Computed values

Crystal, Symmetry, Case, Functional, Result
WTaSi, "P6̄2m, hexagonal", -, r2SCAN, density of states within about 0.2 eV of the Fermi level 0.302 states/eV per atom
SnZnS2, P-3m1, -, PBEsol, elastic constant C44 31.00 GPa; Poisson's ratio (Hill average) 0.322; longitudinal speed of sound in a polycrystal 4.589 km/s; transverse speed of sound in a polycrystal 2.350 km/s; elastic Debye temperature 290.0 K
Pd₄MgSr₂Sb₃, "P4̄m2, tetragonal", -, MVS, density of states within about 0.2 eV of the Fermi level 0.390 states/eV per atom
Fe, "Fm3̄m, cubic", +0.5% uniaxial deformation along [111], r2SCAN, density of states within about 0.2 eV of the Fermi level 0.801 states/eV per atom; mean Fermi velocity 4.496 10⁵ m/s; spin polarisation near the Fermi level -66.75 %